[DFT-r2SCAN] MgTeO4 [P2/c], small electron polaron: E_trap = 0.05 eV, level position below the CBM = 1.45 eV, lattice deformation energy = 1.40 eV, activation energy for hopping = 0.05 eV